Calculations on orthorhombic SnSrBa2S4 (Imma) with r2SCAN+rVV10 shifted to the HSE06 gap yield a refractive index for 589 nm light polarised parallel to the a-axis of 2.61, a refractive index along the b axis at 589 nm of 2.64 and a refractive index n in the crystallographic c direction at λ = 589 nm of 2.61.
With r2SCAN shifted to the HSE06 gap, we obtain for hexagonal Pb3RaO4 (P-62c) a n_o(589 nm) of 2.36 and a refractive index n in the crystallographic c direction at λ = 589 nm of 2.38.
Calculations on tetragonal NbKCs2Po4 (I-42m) with r2SCAN shifted to the HSE06 gap + SOC yield a n_o(589 nm) of 2.61 and a refractive index n in the crystallographic c direction at λ = 589 nm of 2.87.
Calculations on triclinic C26H18F8N4O8 (P-1) with r2SCAN+rVV10 shifted to the HSE06 gap yield a RI at 589 nm (vibration direction 18° from a) of 1.54, a RI at 589 nm (24° from the c axis) of 1.83 and a refractive index at 589 nm in a direction 19° from the b axis of 1.87.
Calculations on triclinic MnSnO5P (P-1) with r2SCAN+U shifted to the HSE06 gap yield a RI at 589 nm (20° from the c axis) of 1.95, a RI at 589 nm (vibration direction 20° from a) of 2.03 and a refractive index at 589 nm in a direction 8° from the b axis of 2.34.
With r2SCAN shifted to the HSE06 gap, we obtain for triclinic RhAgF6 (P-1) a RI at 589 nm (21° from the c axis) of 1.61, a RI at 589 nm (vibration direction 21° from a) of 3.30 and an index of refraction at 589 nm for light polarized almost perpendicular to the ac-plane of 2.22.
With r2SCAN+rVV10 shifted to the HSE06 gap, we obtain for HgCdTe2 (P-4m2) a n_o(589 nm) of 3.43 and a refractive index n in the crystallographic c direction at λ = 589 nm of 3.41.
With r2SCAN+rVV10 shifted to the HSE06 gap, we obtain for triclinic C9H14N4NiS4 (P-1) a RI at 589 nm (vibration direction 25° from a) of 1.66, a RI at 589 nm (39° from the c axis) of 2.12 and an index of refraction at 589 nm for light polarized almost perpendicular to the ac-plane of 2.21.
Calculations on tetragonal AgLi2AsO4 (I-42m) with r2SCAN shifted to the HSE06 gap yield a n_o(589 nm) of 1.82 and a refractive index n in the crystallographic c direction at λ = 589 nm of 1.81.
With r2SCAN+U shifted to the HSE06 gap, we obtain for triclinic Fe4LuRaO7 (P1) a RI at 589 nm (almost normal to the bc plane) of 2.17, a refractive index at 589 nm in a direction 18° from the b axis of 2.21 and a RI at 589 nm (47° from the c axis) of 2.44.
Calculations on orthorhombic HfTb2S5 (Pnma) with r2SCAN shifted to the HSE06 gap yield a refractive index for 589 nm light polarised parallel to the a-axis of 2.97, a refractive index along the b axis at 589 nm of 3.04 and a refractive index n in the crystallographic c direction at λ = 589 nm of 2.97.
With r2SCAN shifted to the HSE06 gap, we obtain for hexagonal NaLa2C3O9F (P-6m2) a n_o(589 nm) of 1.76 and a refractive index n in the crystallographic c direction at λ = 589 nm of 1.59.
With r2SCAN+rVV10 shifted to the HSE06 gap, we obtain for LiHg2Cl5 (P1) a RI at 589 nm (25° from the c axis) of 1.81, a refractive index at 589 nm in a direction 28° from the b axis of 1.95 and a RI at 589 nm (vibration direction 40° from a) of 2.09.
With r2SCAN+rVV10 shifted to the HSE06 gap, we obtain for C2PN3Cl4 (Cmcm) a refractive index for 589 nm light polarised parallel to the a-axis of 1.68, a refractive index along the b axis at 589 nm of 1.92 and a refractive index n in the crystallographic c direction at λ = 589 nm of 1.86.
With r2SCAN+U shifted to the HSE06 gap, we obtain for triclinic Cu2CoAs2O8 (P-1) a refractive index at 589 nm in a direction 36° from the b axis of 1.85, a RI at 589 nm (35° from the c axis) of 1.95 and a RI at 589 nm (vibration direction 44° from a) of 2.04.
With r2SCAN+U shifted to the HSE06 gap, we obtain for triclinic Mn2P3O11 (P-1) a RI at 589 nm (vibration direction 43° from a) of 1.84, a refractive index at 589 nm in a direction 45° from the b axis of 2.25 and a RI at 589 nm (21° from the c axis) of 2.58.
Calculations on monoclinic MnLiI3 (C2/m) with r2SCAN+U+rVV10 shifted to the HSE06 gap yield a RI at 589 nm (vibration direction 10° from a) of 2.00, a refractive index along the b axis at 589 nm of 2.02 and a refractive index at 589 nm approximately along c* of 2.03.
With r2SCAN+rVV10 shifted to the HSE06 gap, we obtain for orthorhombic BaSb2Te4 (Fdd2) a refractive index for 589 nm light polarised parallel to the a-axis of 5.09, a refractive index along the b axis at 589 nm of 4.32 and a refractive index n in the crystallographic c direction at λ = 589 nm of 4.58.
Calculations on hexagonal Zn4BiKO7 (P63mc) with r2SCAN shifted to the HSE06 gap yield a n_o(589 nm) of 2.27 and a refractive index n in the crystallographic c direction at λ = 589 nm of 2.43.
With r2SCAN shifted to the HSE06 gap, we obtain for tetragonal CuSr2F6 (I4/mmm) a n_o(589 nm) of 1.58 and a refractive index n in the crystallographic c direction at λ = 589 nm of 1.52.
With r2SCAN+rVV10 shifted to the HSE06 gap, we obtain for Tl4Sb2S5 (Cm) an index of refraction for 589 nm light polarized perpendicular to the bc-plane of 3.34, a refractive index along the b axis at 589 nm of 3.47 and a refractive index n in the crystallographic c direction at λ = 589 nm of 3.57.
With r2SCAN+rVV10 shifted to the HSE06 gap, we obtain for triclinic SnAgNa2Cl8 (P-1) a RI at 589 nm (37° from the c axis) of 1.74, a RI at 589 nm (53° from the c axis) of 1.91 and a refractive index at 589 nm in a direction 39° from the b axis of 2.42.
Calculations on C12H8ClFN4O7 (P-1) with r2SCAN+rVV10 shifted to the HSE06 gap yield a RI at 589 nm (vibration direction 42° from a) of 1.55, a RI at 589 nm (34° from the c axis) of 2.10 and a refractive index at 589 nm in a direction 28° from the b axis of 2.25.
Calculations on K2VCl4F2 (C2/m) with r2SCAN+U+rVV10 shifted to the HSE06 gap yield a RI at 589 nm (almost normal to the bc plane) of 1.72, a refractive index at 589 nm in a direction 4° from the b axis of 1.83 and a RI at 589 nm (9° from the c axis) of 1.84.
With r2SCAN+rVV10 shifted to the HSE06 gap, we obtain for triclinic C26H34N2O4 (P1) a refractive index at 589 nm in a direction 31° from the b axis of 1.58, a RI at 589 nm (36° from the c axis) of 1.73 and a RI at 589 nm (vibration direction 24° from a) of 1.78.
With r2SCAN+rVV10 shifted to the HSE06 gap, we obtain for CeGdH2Br4 (P-6m2) a n_o(589 nm) of 1.97 and a refractive index n in the crystallographic c direction at λ = 589 nm of 1.89.
With r2SCAN shifted to the HSE06 gap, we obtain for tetragonal Ga2SbP (I-42d) a n_o(589 nm) of 4.03 and a refractive index n in the crystallographic c direction at λ = 589 nm of 4.02.
Calculations on monoclinic Bi4Ba8O17 (Cm) with r2SCAN shifted to the HSE06 gap yield a refractive index along the b axis at 589 nm of 2.34, a RI at 589 nm (15° from the c axis) of 2.56 and a RI at 589 nm (vibration direction 32° from a) of 2.55.
Calculations on tetragonal HfSrO3 (P4/mbm) with r2SCAN shifted to the HSE06 gap yield a n_o(589 nm) of 1.98 and a refractive index n in the crystallographic c direction at λ = 589 nm of 1.99.
Calculations on orthorhombic InZnON (Pca21) with r2SCAN shifted to the HSE06 gap yield a refractive index for 589 nm light polarised parallel to the a-axis of 2.41, a refractive index along the b axis at 589 nm of 2.41 and a refractive index n in the crystallographic c direction at λ = 589 nm of 2.46.
With r2SCAN+rVV10 shifted to the HSE06 gap, we obtain for tetragonal Gd2O2ICl (P4mm) a n_o(589 nm) of 2.13 and a refractive index n in the crystallographic c direction at λ = 589 nm of 2.06.
With r2SCAN+U+rVV10 shifted to the HSE06 gap, we obtain for triclinic MnBaGe2Cl8 (P-1) a RI at 589 nm (7° from the c axis) of 1.94, a RI at 589 nm (vibration direction 31° from a) of 1.97 and a refractive index at 589 nm in a direction 45° from the b axis of 2.01.